First-principles data

gallium dopant replacing silicon at film site 5, next to 6 Ti and 2 Si atoms, in sample 6 of an amorphous Ti$_{0.50}$Si$_{0.50}$ contact to silicon by HSE06 with spin–orbit coupling => dopant segregation energy referenced to the bulk -0.63 eV, electron barrier height shift 0.013 eV
oxygen on Mo_ML/W(110) exposed to 3 L O$_2$ at 300 K by the mean of r2SCAN and BEEF-vdW => adsorption energy of the last O atoms added -4.02 eV, average E$_{ads}$ of O -4.15 eV
2-fold Cu Σ19(331) GB supercell with S_Cu at the loose site by HSE06 (our DFT code, on a learned potential's structure, coarse mesh) => energy of segregation per defect -0.69 eV, specific grain-boundary energy 0.45 J/m^2
B for Si in plane 1 (site 2, with 1 Ti and 4 Si as neighbours) at a contact of amorphous Ti0.33Si0.67 on Si, sample 3 by a tunnelling model on HSE06 with spin–orbit coupling => log base 10 of the area-specific contact resistance in Ω cm² -8.69
B for Si in the film (site 1, with 3 Hf and 3 Si as neighbours) at a contact of amorphous Hf0.50Si0.50 on Si, sample 4 by r²SCAN => ΔV on dopant incorporation -6.23 Å^3, energy remaining after the dopant is removed 0.00023 eV, absolute residual volume change after dopant removal 0.23 Å^3
intergranular boundary parallel to (10-11) in Ru by LDA (CP2K, unrelaxed, basis: double-ζ polarised, f shell: True, grid ry: 600, mesh ang: 40, reach ang: 12, transmission mesh ang: 220) => specific resistance γ$_R$ 0.288 fΩ m²
B-doped a-Ti$_{0.50}$(Si,Ge)0.50/Si$_{0.5}$Ge$_{0.5}$ interface (sample 18, dopant on Si site 1 in layer 1, coordination 1 Ti + 1 Ge + 3 Si) by a tunnelling model on HSE06 with spin–orbit coupling => log base 10 of the area-specific contact resistance in Ω cm² -9.00
a Σ19(116) grain boundary in W with Cl for its roomy atom by r2SCAN (our DFT code, on a learned potential's structure, mesh ang: 24) => energy of segregation per defect -3.08 eV
SiF(OH) + H$_3$Si–OH insertion reaction by CCSD(T) at the basis limit => binding energy (BE) of the intermediate complex 18.53 kJ/mol, insertion barrier height 33.46 kJ/mol, ΔE$_{rxn}$ -155.78 kJ/mol
oxygen on Ir(111) at +2% strain by HSE06 (our DFT code, free layers: 2, k points: 12, layers: 6) => adsorption energy of oxygen at a coverage of 1/4 ML -1.75 eV, work function change at 1/4 ML 0.25 eV
(10-11) ruthenium grain boundary containing an interstitial oxygen impurity in cavity 2 by r2SCAN (our DFT code, on a learned potential's structure, coarse mesh) => energy of segregation per defect -1.37 eV, specific grain-boundary energy -1.06 J/m^2
Σ5(210) CSL boundary in Cu decorated with C at interstice no. 1 by r2SCAN (CP2K, on a learned potential's structure, mesh ang: 28, transmission mesh ang: 130) => specific resistance γ$_R$ 0.621 fΩ m²
substitutional Al on Si site 4 (6 Ti, 2 Ge and 2 Si neighbors) in the amorphous Ti$_{0.62}$(Si,Ge)0.38 contact layer on Si$_{0.5}$Ge$_{0.5}$ (sample 4) by r²SCAN => ΔV on dopant incorporation 1.81 Å^3, energy remaining after the dopant is removed -0.00010 eV, absolute residual volume change after dopant removal 0.0094 Å^3
3-fold supercell of a Σ3(111) copper grain boundary containing a monovacancy at the most compressed site by r²SCAN => energy of segregation per defect -0.0227 eV, specific grain-boundary energy 1.142 J/m^2, grain-boundary free volume 0.504 angstrom
B hopping along Si²⁺-O-Si³⁺ at a Si(001)/SiO2 interface, model B (across 19: Si-O-Si 148°) with charge +1 by PET-MAD (a learned potential) => E$_m$ 2.07 eV
Mo Σ3(111) GB + C_i (site 1, 2× cell) by LDA (VASP, on a learned potential's structure, mesh ang: 30) => energy of segregation per defect -2.45 eV
O/Mo(110) (1000 L O$_2$ at 250 K) by kinetic Monte Carlo on r2SCAN (VASP) => oxygen coverage 1 ML
As for Si in plane 2 (site 2, with 4 Si as neighbours) at a contact of amorphous Mo0.33Si0.67 on Si, sample 1 by HSE06 with spin–orbit coupling => dopant segregation energy referenced to the bulk -0.83 eV, electron barrier height shift -0.164 eV
interstitial As in the amorphous film of an a-Ti$_{0.50}$Si$_{0.50}$/Si contact (site 2, 2 Ti and 4 Si neighbors, wide sample 7) by r²SCAN => ΔV on dopant incorporation 19.1 Å^3, energy remaining after the dopant is removed 0.0021 eV, absolute residual volume change after dopant removal 0.042 Å^3
oxygen on +1.6%-strained Rh_ML/Ru/Os(0001) by r2SCAN (our DFT code, free layers: 2, k points: 12, layers: 4, spin orbit: False) => adsorption energy of oxygen at a coverage of 1/4 ML -2.17 eV, differential E$_{ad}$ of O (θ from 1/4 to 1/2 ML) -1.54 eV
Si migration along O-Si⁴⁺-O at the Si(001)/SiO$_2$ interface under +0.7% strain (model A, around site 8, Si-O-Si angles 134° and 125°) by PET-MAD (a learned potential) => E$_m$ 0.73 eV
Ge atom diffusing along Si⁰–Si²⁺–O at the interface of SiO$_2$ with (001)-oriented Si (model A, entry no. 7, Si–Si length 2.40 Å, Si–O–Si angle 136°) by HSE => formation energy referenced to the atom in crystalline Si 3.15 eV
O$_2$/V(110) (clean surface) by BEEF-vdW (Quantum ESPRESSO) => O$_2$ dissociation activation energy E$_a$ 0.00 eV, dissociative ΔE$_{ads}$ of O$_2$ -10.11 eV, φ of the starting surface before O$_2$ is added 4.91 eV
S for Si in plane 3 (site 3, with 4 Si as neighbours) at a contact of amorphous Ti0.50(Si,Ge)0.50 on Si0.5Ge0.5, wide sample 6 by HSE06 (VASP, unrelaxed) => dopant segregation energy referenced to the bulk -0.77 eV, electron barrier height shift -0.625 eV
Σ9(221) GB in rhodium with C (site 1), O (site 2) and S (site 3) interstitials by r2SCAN (our DFT code, on a learned potential's structure) => specific resistance γ$_R$ 0.885 fΩ m²
O* on the Ir(111)-supported Cu monolayer with -2% applied strain by the mean of r2SCAN and BEEF-vdW => adsorption energy of oxygen at a coverage of 1/4 ML -1.86 eV, differential E$_{ad}$ of O (θ from 1/4 to 1/2 ML) -0.68 eV, differential O adsorption energy from 1/2 to 1 ML 0.65 eV, work function change at 1/4 ML 0.87 eV, vertical vibrational frequency of oxygen at a coverage of 1/4 monolayer 450 1/cm, energy cost of switching the first and second atomic layers with O on the surface 0.12 eV atom⁻¹
a (11-24) grain boundary in Ru with C in hole 2 and C in hole 3 by r²SCAN => grain-boundary free volume 0.728 angstrom, specific resistance γ$_R$ 0.723 fΩ m²
In-doped a-Ti$_{0.62}$(Si,Ge)0.38/Si$_{0.5}$Ge$_{0.5}$ interface (sample 3, dopant on Si site 1 in layer 1, coordination 3 Ti + 2 Ge + 1 Si) by r2SCAN (our DFT code, unrelaxed, k points: 2, spin orbit: False) => dopant segregation energy referenced to the bulk -0.54 eV, electron barrier height shift 0.027 eV
P migration along O-Si⁴⁺-O at the Si(110)/SiO$_2$ interface under +2.4% strain (model C, around site 5, Si-O-Si angles 129° and 154°) by HSE => formation energy referenced to the atom in crystalline Si 2.94 eV, final-state energy relative to the initial state of the hop -0.510 eV
phosphorus impurity replacing the silicon atom at site 3 (surrounded by 4 Ti and 2 Si) in atomic plane 1 of sample 6 of an amorphous Ti$_{0.50}$(Si,Ge)0.50 contact to Si$_{0.5}$Ge$_{0.5}$ by r²SCAN => ΔV on dopant incorporation -2.64 Å^3, energy remaining after the dopant is removed 0.00047 eV, absolute residual volume change after dopant removal 0.10 Å^3
Ge jump along Si¹⁺→O→C (Si²⁺ replaced by C) in SiO$_2$/Si(110) interface structure A (crossing no. 10, θ(Si–O–Si) = 139°) strained by +4.2% by r2SCAN (VASP, relaxed, arrangements: 3, test path: True) => E$_m$ 1.47 eV
amorphous Ti$_{0.50}$(Si,Ge)0.50 contact to Si$_{0.5}$Ge$_{0.5}$ with As replacing Ge at film site 3 (neighbors: 1 Ti + 3 Si, sample 7) by r2SCAN (our DFT code, unrelaxed) => dopant segregation energy referenced to the bulk -0.93 eV, electron barrier height shift -0.109 eV